Computed values

compound & space group & theory & formation energy [eV per atom] \\
\hline
La$_{6}$MoO$_{12}$ & R$\bar{3}$ & HSE06 hybrid DFT & -3.3 \\
ScTi2N3 & P-3m1 & r2SCAN meta-GGA & -2.0 \\